Simulation summary

R-phase bismuth ferrite, +3.6% (0001) biaxial strain by PBE -> theoretical lowest direct bandgap 1.132 eV
TaNbS8 (P422) by PET-MAD-S 1.6 (machine-learned potential) -> atomic volume 18.8 Å^3/atom